DFT results

A sheet of Zr2Sn3S5Se5 (Cm) (2 layers) was studied in HSE06+D3(BJ), where its E_vac − E_VBM equals 6.58 eV.

The (010) surface of SrLa7 (Immm) (11.4 Å thick) was studied in hybrid DFT (HSE06), where its work function Φ equals 2.90 eV.

Within r²SCAN+D3(BJ), the N_S defect (site 6 of 6) in ordered Hf0.5Ti0.5S1.5Se0.5 (Cm) (substituted fraction x = 1/18) is found to have a ΔE_sub of 1.32 eV.

The (010) surface of ordered In0.4Ga0.6P0.4Sb0.6 (Cm) (6.4 Å thick) was studied in DFT (r2SCAN), where its surface energy γ equals 0.58 J m⁻².

The Br_O defect in Cs4RuO4 (I4/m) (substituted fraction x = 1/16) was studied in hybrid DFT (HSE06) (remark: not the ground state), where its calculated gap between the highest occupied and lowest unoccupied levels equals 0.559 eV, its total spin magnetic moment of the cell equals 7 μ_B and its maximum local spin moment equals 1.197 μ_B.

Within DFT (r2SCAN), Sc2S2Se (Immm) is found to have a calculated band gap of 1.57 eV.

Nb4Pd8TlInGa2 (Fmmm) was studied in BEEF-vdW (remark: doubtful: it includes the strain energy of another functional's geometry), where its enthalpy of mixing ΔH_mix from the Pmmm end members Nb2Pd4InGa and Nb2Pd4TlGa equals 2.178 meV/atom.

Sr2Mg4Sn3Bi (P-4m2) was studied in TASK, where its D(E) averaged from about 0.4 eV below to about 0.4 eV above EF equals 0.107 states/eV per atom.

Within r²SCAN+rVV10, the Sb_S defect (site 1 of 2) in SnS (P4/m) (substituted fraction x = 1/16) (remark: doubtful: it includes the strain energy of another functional's geometry) is found to have a ΔE_sub of 1.69 eV.

The (101) surface of Ti4IrRh (P4/mmm) (11.6 Å thick) was studied in r²SCAN+SOC, where its surface energy γ equals 2.52 J m⁻².

The (100) surface of stannite CuZn2InS4 (5.4 Å thick) was studied in DFT (r2SCAN), where its surface energy γ equals 1.36 J m⁻².

Within LAK, a sheet of PtS2 is found to have an E_vac − E_VBM of 6.77 eV.

Within hybrid DFT (HSE06), a thin film exposing the (100) face of MgPt2In (~8 Å slab cut parallel to {110} of the tetragonal parent structure, with Al occupying the outermost In sites) is found to have a work function Φ of 4.25 eV.

Within DFT (r2SCAN), the (110) surface of Fe2Al (I4_1/amd) (7.6 Å thick) is found to have a net magnetic moment μ of 1.72 Bohr magnetons per atom.

Within r²SCAN+D3(BJ), the Sc_Ti defect (site 2 of 2) in BaTiO3 (C222_1) (substituted fraction x = 1/6) is found to have a ΔE_sub of 1.72 eV.

The (010) surface of CsTl4I5 (Immm) (10.6 Å thick) was studied in DFT (LDA) (remark: doubtful: it includes the strain energy of another functional's geometry), where its surface energy γ equals 0.15 J m⁻².